Simulation summary

crystal; system; theory; remark; d_min(C–H) [angstrom]; distance from C to its farthest bonded H neighbor [angstrom]; d(C–N) [angstrom]; C-C bond distance [angstrom]; vertical distance above the highest heavy atom of the adsorbate-free surface [angstrom]
hydroxylated α-cristobalite SiO₂(101) (single silanols, 4.9 OH/nm²); "C atom (in C6H15HfN2; bonded to 2 H, N and C) of the adsorbed product of the step O-Hf(NEtMe)3* → O-Hf(NEtMe)(NMeCHMe)* + HNEtMe (earlier: Hf(NEtMe)4 binds at O-H and loses NEtMe as HNEtMe), 0.61 nm⁻² coverage"; r2SCAN+rVV10; the product may have lower forms; 1.09; 1.10; 1.47; 1.52; 2.9